Crystal & Symmetry & System & Method & Remark & Transverse Lorentz-force magnetoresistance Δρ/ρ (mean over three axes, B × MFP = 100 T nm) [%] & Transverse Lorentz-force magnetoresistance Δρ/ρ (mean over three axes, B × MFP = 1000 T nm) [%] & Longitudinal orbital MR ratio [ρ(B) − ρ(0)]/ρ(0) at Bℓ = 100 T nm, three-axis mean [%] & Longitudinal orbital MR ratio [ρ(B) − ρ(0)]/ρ(0) at Bℓ = 1000 T nm, three-axis mean [%] \\
\hline
CsCl-type LuHg & Pm-3m & r2SCAN structure & r2SCAN + SOC + Boltzmann transport with a constant mean free path & not checked against measurements & 0.65 & 22 & 0.15 & 3.7 \\
La3TlC & #221 & crystal structure from r2SCAN & HSE06 + Boltzmann transport with a constant mean free path & not checked against measurements & 6.1 & 130 & 2.9 & 24 \\
A15 Nb3Si & - & crystal structure from r2SCAN & HSE06 + Boltzmann transport with a constant mean free path & not checked against measurements; the lattice has imaginary phonons at 295 K in one or more functionals & 2.7 & 50 & 1.3 & 18 \\
Mg3Sn & #194 & crystal structure from r2SCAN & r2SCAN + Boltzmann transport with a constant mean free path & not checked against measurements & 2.8 & 77 & 1.4 & 24 \\
CsCl-type RhIn & Pm-3m & r2SCAN structure & LAK + Boltzmann transport with a constant mean free path & not checked against measurements; the lattice has imaginary phonons at 295 K in one or more functionals & 0.76 & 29 & 0.083 & 1.9 \\
YPd2Si & #62 & structure relaxed with r2SCAN, axes chosen so that a > b > c & PBEsol + Boltzmann transport with a constant mean free path & not checked against measurements & 2.4 & 64 & 1.0 & 18 \\
Zr5AgSb3 & #193 & crystal structure from r2SCAN & LAK + Boltzmann transport with a constant mean free path & not checked against measurements & 3.4 & 69 & 1.4 & 21 \\
rock-salt LuTe & Fm-3m & r2SCAN structure & HSE06 + Boltzmann transport with a constant mean free path & not checked against measurements; without dispersion, so weakly bound layers or chains may lie too far apart; the lattice has imaginary phonons at 295 K in one or more functionals & 0.82 & 13 & 0.42 & 2.8 \\
TiPtSi & Pnma & r2SCAN structure, axes b < a < c & PBEsol + Boltzmann transport with a constant mean free path & not checked against measurements & 3.7 & 140 & 0.85 & 16 \\
NbPdSi & #62 & r²SCAN geometry, b < a < c setting & PBEsol + Boltzmann transport with a constant mean free path & not checked against measurements & 2.6 & 65 & 1.6 & 28 \\
Nb2Se & #12 & r2SCAN-optimized geometry with lattice parameters b < c < a & HSE06 + Boltzmann transport with a constant mean free path & not checked against measurements & 3.4 & 91 & 1.7 & 44 \\
SrPd4B & #62 & r²SCAN geometry, b < a < c setting & r2SCAN + Boltzmann transport with a constant mean free path & not checked against measurements & 3.5 & 97 & 2.0 & 41 \\
TiP-type zirconium monoarsenide & - & crystal structure from r2SCAN & r2SCAN + SOC + Boltzmann transport with a constant mean free path & not checked against measurements & 3.9 & 100 & 1.9 & 29 \\
Li2CuAs & P63/mmc & r2SCAN structure & PBEsol + Boltzmann transport with a constant mean free path & not checked against measurements & 2.9 & 60 & 0.16 & 2.9 \\
PtGe2 & Pnnm & r2SCAN structure, axes c < a < b & r2SCAN + Boltzmann transport with a constant mean free path & not checked against measurements & 1.8 & 56 & 0.66 & 16 \\
alpha-molybdenum disilicide & - & crystal structure from r2SCAN & HSE06 + Boltzmann transport with a constant mean free path & not checked against measurements & 0.54 & 35 & 0.009 & 0.29 \\